Calculated properties

[DFT-PBE] NiCrO4 [#63], uniaxial strain ε = +1% along [100]: total magnetic moment per atom = 0.3 μB per atom
[MACE-MPA-0 (machine-learned potential)] AlCu [#166], -1% biaxial strain parallel to (0001): total energy per atom referenced to zero strain = 1.698 meV atom⁻¹, average in-plane stress (σxx + σyy)/2 (tensile > 0) = -2.038 GPa
[LDA+SOC] Pb4Bi2PN [#38] (remark: doubtful: it includes the strain energy of another functional's geometry): formation enthalpy = 0.3 eV per atom
[rSCAN] Li2RhGa [#216]: calculated band gap Eg = 0.0 eV